DFT (r2SCAN) run on ZrLa2SrO6 (R3, no. 146), neutral La vacancy (site 1 of 2), 70-atom simulation cell finished: mean radial shift ⟨Δr⟩ of the defect's first neighbours (negative if inward) = 0.425 Å, largest displacement magnitude among host-lattice atoms = 0.450 Å
DFT (r2SCAN) run on ordered Sn0.25Si0.75 (Cm, no. 8), neutral Sn vacancy, 40-atom simulation cell finished: mean radial shift ⟨Δr⟩ of the defect's first neighbours (negative if inward) = -0.476 Å, largest displacement magnitude among host-lattice atoms = 0.668 Å
DFT (r2SCAN) run on Nb2Ta2Hf (R-3m, no. 166), neutral Nb vacancy, 35-atom simulation cell finished: mean radial shift ⟨Δr⟩ of the defect's first neighbours (negative if inward) = -0.228 Å, largest displacement magnitude among host-lattice atoms = 0.697 Å
DFT (r2SCAN) run on Al2LaSi2 (I4/mmm, no. 139), neutral Al vacancy, 45-atom simulation cell finished: mean radial shift ⟨Δr⟩ of the defect's first neighbours (negative if inward) = -0.036 Å, largest displacement magnitude among host-lattice atoms = 0.073 Å
DFT (r2SCAN) run on Zn4CdMgO6 (P3, no. 143), neutral Mg on the Zn site (site 1 of 2), 36-atom simulation cell finished: mean radial shift ⟨Δr⟩ of the defect's first neighbours (negative if inward) = -0.007 Å, largest displacement magnitude among host-lattice atoms = 0.018 Å
DFT (r2SCAN) run on AlNi4Y (Cmmm, no. 65), neutral Y vacancy, 36-atom simulation cell finished: mean radial shift ⟨Δr⟩ of the defect's first neighbours (negative if inward) = -0.036 Å, largest displacement magnitude among host-lattice atoms = 0.235 Å
DFT (r2SCAN) run on NiRuCa2Ge2 (P-4m2, no. 115), neutral Ge on the Ca site, 24-atom simulation cell finished: mean radial shift ⟨Δr⟩ of the defect's first neighbours (negative if inward) = -0.012 Å, largest displacement magnitude among host-lattice atoms = 0.139 Å
DFT (r2SCAN) run on FeRb2I4 (P21, no. 4), neutral I vacancy (site 3 of 4), 28-atom simulation cell finished: mean radial shift ⟨Δr⟩ of the defect's first neighbours (negative if inward) = 0.651 Å, largest displacement magnitude among host-lattice atoms = 0.654 Å
DFT (r2SCAN) run on Ga6NAs4Sb (Cm, no. 8), neutral Ga vacancy (site 3 of 6), 36-atom simulation cell finished: mean radial shift ⟨Δr⟩ of the defect's first neighbours (negative if inward) = -0.430 Å, largest displacement magnitude among host-lattice atoms = 1.664 Å
DFT (r2SCAN) run on AlZnCuSc (F-43m, no. 216), neutral Sc on the Cu site, 32-atom simulation cell finished: mean radial shift ⟨Δr⟩ of the defect's first neighbours (negative if inward) = 0.117 Å, largest displacement magnitude among host-lattice atoms = 0.143 Å
r2SCAN+D3(BJ) run on PH4Br (P4/nmm, no. 129), neutral Br vacancy, 48-atom simulation cell finished: mean radial shift ⟨Δr⟩ of the defect's first neighbours (negative if inward) = -0.105 Å, largest displacement magnitude among host-lattice atoms = 0.107 Å
DFT (r2SCAN) run on HfTi2N3 (P4/nmm), neutral Hf vacancy, 48-atom cell finished: mean radial shift ⟨Δr⟩ of the defect's first neighbours (negative if inward) = 0.063 Å, largest displacement magnitude among host-lattice atoms = 0.161 Å
DFT (r2SCAN) run on WNbGe2Si2 (P4mm, no. 99), neutral Nb vacancy, 24-atom simulation cell finished: mean radial shift ⟨Δr⟩ of the defect's first neighbours (negative if inward) = -0.034 Å, largest displacement magnitude among host-lattice atoms = 0.110 Å
DFT (r2SCAN) run on Mn2CoSb (F-43m), neutral Co-on-Mn antisite (next to 4 Mn and 4 Sb), 32-atom cell (remark: doubtful: the cell may not be fully relaxed) finished: mean radial shift ⟨Δr⟩ of the defect's first neighbours (negative if inward) = -0.064 Å, largest displacement magnitude among host-lattice atoms = 0.085 Å
DFT (PBEsol) run on KNaSn2Cl6 (R3), neutral K-on-Sn antisite (6-fold site), 30-atom cell finished: mean radial shift ⟨Δr⟩ of the defect's first neighbours (negative if inward) = 0.184 Å, largest displacement magnitude among host-lattice atoms = 0.475 Å
DFT (r2SCAN) run on Co3IrHf4 (R-3m, no. 166), neutral Co on the Ir site, 32-atom simulation cell (remark: doubtful: the result may have an error that comes from the set-up or the analysis) finished: mean radial shift ⟨Δr⟩ of the defect's first neighbours (negative if inward) = -0.021 Å